Computed values

ferroelectric orthorhombic hafnia, V_O–Zr_Hf, charge +1, spin 1/2, on the O site with 3 Hf at a mean 2.10 Å, about C1 symmetry, nucleus: O with 4 Hf at 2.09 to 2.34 Å, 4.46 Å from the atom with the most spin by PBEsol on HSE06 geometries (remark: the electron may be partly the host's own; the sign means little, as η is near 1) => ¹⁷O quadrupolar coupling constant CQ 0.92 MHz
α-quartz germania (space group P3121), V_O, N↑ − N↓ equivalent to 0 μB at q = +2 and 1 μB at q = +1 by HISS (remark: one charge is never the lowest (negative U); an unsure charge correction; this method missed its lab check) => (2+/1+) level relative to the valence band maximum 3.89 eV, (2+/1+) level's depth below the conduction band minimum 3.02 eV
tetragonal hafnium orthosilicate (space group I41/amd), H_i–Y_Hf, minimum-energy configuration at every charge state by DD-r²SCAN (remark: the pair may not be bound; not checked against measurements) => (0/2-) level relative to the valence band maximum 5.97 eV, ∂(ε(0/-2) − E_VBM)/∂P 7 meV/GPa, d[EC − ε(0/-2)]/dP 17 meV/GPa
cubic gallium(III) phosphide (space group F-43m), P primary knock-on atom (PKA), 4 Ga nearest neighbours, 144-atom supercell at 0 K, initial velocity ~3° from [-1-1-1] and 3° from the vector to one of those neighbours, aimed to miss the Ga atom 2.4 Å ahead by 0.1 Å by r²SCAN molecular dynamics (remark: the pseudopotentials are a few % off in the closest collision) => max. KE of any other atom (E_PKA = 13.1 eV) 7.8 eV, max. KE of any other atom (E_PKA = 14.3 eV) 8.7 eV